DFT results

titanium niobium germanide Ti3Nb2Ge3 (space group P6_3/mcm, hexagonal), tantalum at the titanium position, 1 in every 12 substituted / r²SCAN / unit cell dimension a 7.643 Å / lattice parameter c 5.302 Å / average distance from the impurity site to the 5 nearest atoms 2.719 Å / relative change in volume per atom -0.007 %